InNbF8 (space group P1); r2SCAN+rVV10; density 4.08 g/cm³; formation energy ΔEcp relative to the most competing phases 36 meV atom⁻¹; cohesive energy 4.77 eV atom⁻¹
Ca3CTe (space group Pm-3m); r2SCAN+rVV10; mean atomic volume 25 Å^3/atom
AgClF (space group P4_1); r2SCAN meta-GGA; maximum atomic magnetic moment μ_max 0.34 Bohr magnetons; Js 0.00 T; magnetic energy difference ΔE = E_other − EFM (lowest-energy other order) -30 meV per magnetic atom
ZnGaPO (space group Pca21); r2SCAN+rVV10; ΔHf -1.0 eV atom⁻¹